Calculated properties

HSE06 run on NaLiTa2S4 (P-3m1), biaxially strained by -1.5% in the (0001) plane finished: lowest optical phonon at the zone centre (negative if imaginary) = 45.43 cm⁻¹
r2SCAN run on SiGe9 (I-4m2), ε = +1.6% along [110], all other strain components zero finished: lowest optical phonon at the zone centre (negative if imaginary) = 66.40 cm⁻¹
HSE06 run on Sr2Ca2P2S (I4/mmm) finished: lowest optical phonon at the zone centre (negative if imaginary) = -62.87 cm⁻¹
r²SCAN+D3(BJ) run on iodine dioxide fluoride (Cc) (remark: doubtful: it relaxed to a cell whose proportions differ from the given one's by over 8%) finished: lowest optical phonon at the zone centre (negative if imaginary) = 90.95 cm⁻¹
PET-MAD-S 1.6 (machine-learned potential) run on 3R-copper indium oxide, applied [11-20]–[1-100] shear of +2.4% finished: lowest optical phonon at the zone centre (negative if imaginary) = 123.2 cm⁻¹
PET-OMAD-S (machine-learned potential) run on Mg2Hf2Pd (I4/mmm) finished: lowest optical phonon at the zone centre (negative if imaginary) = 66.79 cm⁻¹
r2SCAN run on SrNiF6 (R-3m), under 16 GPa finished: lowest optical phonon at the zone centre (negative if imaginary) = -117.2 cm⁻¹
HSE06 run on Ti4RhCu (Cmmm) finished: lowest optical phonon at the zone centre (negative if imaginary) = 131.0 cm⁻¹